Calculated properties

According to r²SCAN-D4//ωB97X-D3(BJ), the gas-phase dissociative electron attachment e⁻ + MnCp(CO)2(PH3) → MnCp(CO)2⁻ + PH3 (remark: not checked against measurements; the double hybrid and the other functionals disagree) has a thermochemical threshold energy at 0 K of 0.13 eV. According to CCSD(T)//ωB97X-D3(BJ), the gas-phase ion-pair formation e⁻ + SnMe3(NHMe) → SnMe2(NHMe)⁺ + CH3⁻ + e⁻ (remark: not checked against measurements) has a thermochemical threshold energy at 0 K of 8.87 eV. At the ωB97M-V//ωB97X-D3(BJ) level, the gas-phase dissociative electron attachment e⁻ + TeMe(NHtBu) → Te(NHtBu)⁻ + CH3 (remark: not checked against measurements) shows a thermochemical threshold energy at 0 K of 0.57 eV. According to ωB97M-V//ωB97X-D3(BJ), the gas-phase dissociative ionization Pt(OH)(acac) + e⁻ → Pt(OH) + acac⁺ (rearranged) + 2 e⁻ (acac: acetylacetonato) (remark: not checked against measurements) has a thermochemical threshold energy at 0 K of 11.70 eV. According to ωB97M-V//ωB97X-D3(BJ), the gas-phase dissociative electron attachment e⁻ + Co(acac)(CO) → Co(acac)⁻ + CO (acac: acetylacetonato) (remark: not checked against measurements) has a thermochemical threshold energy at 0 K of 1.27 eV. At the B2GP-PLYP-D3(BJ)//ωB97X-D3(BJ) level, the gas-phase ion-pair formation e⁻ + Si(NMe2)2 → Si(NMe2)⁻ + NMe2⁺ (rearranged) + e⁻ (remark: not checked against measurements; a ground state's spin is unsure) shows a thermochemical threshold energy at 0 K of 9.18 eV. At the PBE0-D3(BJ)//ωB97X-D3(BJ) level, the gas-phase dissociative electron attachment e⁻ + MnEt(CO)4 → Mn(CO)4⁻ + C2H5 (remark: not checked against measurements) shows a thermochemical threshold energy at 0 K of 0.24 eV. According to PBE0-D3(BJ)//ωB97X-D3(BJ), the gas-phase dissociative ionization e⁻ + FeCpMe(CO)2 → FeCpMe(CO) + CO⁺ + 2 e⁻ (remark: not checked against measurements) has a thermochemical threshold energy at 0 K of 15.27 eV. According to B2GP-PLYP-D3(BJ)//ωB97X-D3(BJ), the gas-phase dissociative ionization e⁻ + PdH(hfac) → Pd(hfac)⁺ + H + 2 e⁻ (hfac: hexafluoroacetylacetonato) (remark: not checked against measurements) has a thermochemical threshold energy at 0 K of 10.94 eV. According to ωB97M-V//ωB97X-D3(BJ), the gas-phase dissociative electron attachment e⁻ + Ga(OH)(Me-amd)2 → Ga(OH)(Me-amd)⁻ + Me-amd (Me-amd: N,N'-dimethylacetamidinato) (remark: not checked against measurements) has a thermochemical threshold energy at 0 K of 2.36 eV. At the CCSD(T)//ωB97X-D3(BJ) level, the gas-phase dissociative ionization e⁻ + AlMe2(CH2Ph) → AlMe2⁺ + CH2Ph + 2 e⁻ (remark: not checked against measurements) shows a thermochemical threshold energy at 0 K of 9.27 eV. At the ωB97M-V//ωB97X-D3(BJ) level, the gas-phase ion-pair formation e⁻ + HfCl(NMe2) → HfCl⁻ + NMe2⁺ (rearranged) + e⁻ (remark: not checked against measurements; the spin-orbit correction may lower a closed shell slightly too much) shows a thermochemical threshold energy at 0 K of 9.46 eV. At the ωB97M-V//ωB97X-D3(BJ) level, the gas-phase dissociative electron attachment e⁻ + BMe2(dmae) → BMe(dmae) + CH3⁻ (dmae: 2-dimethylaminoethoxo) (remark: not checked against measurements) shows a thermochemical threshold energy at 0 K of 4.15 eV. According to PBE0-D3(BJ)//ωB97X-D3(BJ), the gas-phase ion-pair formation e⁻ + Me2S → SMe⁺ (rearranged) + CH3⁻ + e⁻ (parent molecule: dimethyl sulfide) (remark: not checked against measurements) has a thermochemical threshold energy at 0 K of 11.12 eV. At the PBE0-D3(BJ)//ωB97X-D3(BJ) level, the gas-phase dissociative electron attachment e⁻ + W(CO)5(PMe3) → W(CO)5⁻ + PMe3 (remark: not checked against measurements) shows a thermochemical threshold energy at 0 K of 0.12 eV. At the B2GP-PLYP-D3(BJ)//ωB97X-D3(BJ) level, the gas-phase dissociative ionization e⁻ + BMe2(tBu) → BMe(tBu)⁺ + CH3 + 2 e⁻ (remark: not checked against measurements) shows a thermochemical threshold energy at 0 K of 10.04 eV. At the r²SCAN-D4//ωB97X-D3(BJ) level, the gas-phase dissociative electron attachment e⁻ + ZrPh(OMe)3 → ZrPh(OMe)2 + OCH3⁻ (remark: not checked against measurements) shows a thermochemical threshold energy at 0 K of 3.45 eV. At the CCSD(T)//ωB97X-D3(BJ) level, the gas-phase dissociative ionization e⁻ + SiMe3(iBu) → SiMe3⁺ + iBu + 2 e⁻ (remark: not checked against measurements) shows a thermochemical threshold energy at 0 K of 10.07 eV. According to PBE0-D3(BJ)//ωB97X-D3(BJ), the gas-phase dissociative ionization e⁻ + CoCp(CO)(CNMe) → CoCp(CNMe) + CO⁺ + 2 e⁻ (CNMe: methyl isocyanide) (remark: not checked against measurements) has a thermochemical threshold energy at 0 K of 15.30 eV. At the B2GP-PLYP-D3(BJ)//ωB97X-D3(BJ) level, the gas-phase dissociative ionization e⁻ + YH(tBu)2 → YH(tBu)⁺ + tBu + 2 e⁻ (remark: not checked against measurements) shows a thermochemical threshold energy at 0 K of 7.91 eV. According to ωB97M-V//ωB97X-D3(BJ), the gas-phase dissociative ionization e⁻ + TiPh(OMe)3 → TiPh(OMe)2 + OCH3⁺ (rearranged) + 2 e⁻ (remark: not checked against measurements) has a thermochemical threshold energy at 0 K of 11.29 eV. At the CCSD(T)//ωB97X-D3(BJ) level, the gas-phase ion-pair formation e⁻ + MoOCl(OiPr) → MoO(OiPr)⁺ + Cl⁻ + e⁻ (remark: not checked against measurements; some of this molecule's thresholds have a large triples correction) shows a thermochemical threshold energy at 0 K of 8.32 eV. According to r²SCAN-D4//ωB97X-D3(BJ), the gas-phase dissociative electron attachment e⁻ + Ta(CH2SiMe3)Cl4 → Ta(CH2SiMe3)Cl3⁻ + Cl (remark: not checked against measurements; a ground state's spin is unsure) has a thermochemical threshold energy at 0 K of 2.69 eV. At the r²SCAN-D4//ωB97X-D3(BJ) level, the gas-phase dissociative electron attachment e⁻ + Sb(NEtMe)2(OH) → Sb(NEtMe)(OH) + NEtMe⁻ (remark: not checked against measurements) shows a thermochemical threshold energy at 0 K of 1.66 eV. According to r²SCAN-D4//ωB97X-D3(BJ), the gas-phase dissociative electron attachment e⁻ + NbCl4(OiPr) → NbCl4 + OiPr⁻ (remark: not checked against measurements) has a thermochemical threshold energy at 0 K of 1.76 eV. According to CCSD(T)//ωB97X-D3(BJ), the gas-phase dissociative ionization e⁻ + PdCpH → PdH + Cp⁺ + 2 e⁻ (remark: not checked against measurements) has a thermochemical threshold energy at 0 K of 10.62 eV. According to B2GP-PLYP-D3(BJ)//ωB97X-D3(BJ), the gas-phase dissociative ionization e⁻ + Co(CO)2(NO)(thf) → Co(CO)(NO)(thf)⁺ + CO + 2 e⁻ (thf: tetrahydrofuran) (remark: not checked against measurements) has a thermochemical threshold energy at 0 K of 8.04 eV. According to ωB97M-V//ωB97X-D3(BJ), the gas-phase dissociative electron attachment e⁻ + Zr(OMe)4(OMe2) → Zr(OMe)3(OMe2)⁻ (as loosely held pieces) + OCH3 (remark: not checked against measurements) has a thermochemical threshold energy at 0 K of 4.81 eV. According to B2GP-PLYP-D3(BJ)//ωB97X-D3(BJ), the gas-phase dissociative ionization e⁻ + CoCp(CO)(CNMe) → CoCp(CO)⁺ + CNMe + 2 e⁻ (CNMe: methyl isocyanide) (remark: not checked against measurements; the double hybrid and the other functionals disagree; a ground state's spin is unsure) has a thermochemical threshold energy at 0 K of 10.24 eV. At the ωB97M-V//ωB97X-D3(BJ) level, the gas-phase dissociative electron attachment e⁻ + InMe2(iPr-amd) → InMe2 + iPr-amd⁻ (iPr-amd: N,N'-diisopropylacetamidinato) (remark: not checked against measurements) shows a thermochemical threshold energy at 0 K of 1.87 eV. At the CCSD(T)//ωB97X-D3(BJ) level, the gas-phase dissociative electron attachment e⁻ + InCl2(NMe3) → InCl2⁻ + NMe3 (remark: not checked against measurements) shows a thermochemical threshold energy at 0 K of -2.14 eV. According to PBE0-D3(BJ)//ωB97X-D3(BJ), the gas-phase dissociative ionization e⁻ + ScCp2(SH) → ScCp2 + SH⁺ + 2 e⁻ (remark: not checked against measurements) has a thermochemical threshold energy at 0 K of 14.14 eV.